Simulation summary

bilayer of MoSiGeN4 (N-Ge-N-Mo-N-Si-N from the bottom) on WSi2N4 in AbBcBbA AbBcBbA stacking, stacking sequence read from the bottom up, capital letters denote anions, lattice-matched by strain / optB86b-vdW (remark: not checked against measurements) / energy relative to AbBcBbA BcCaCcB stacking: 62.20 meV per unit cell / interlayer spacing between the facing atomic planes: 3.417 Å / electrostatic potential step (vacuum above minus below): 548.6 mV